Computed values

PBE run on Ta3ZrNb2N3 in Cm, no. 8 (remark: doubtful: it includes the strain energy of another functional's geometry) finished: TaNbN–TaZrN mixing energy (P31m endmembers as reference) = -10.08 meV/atom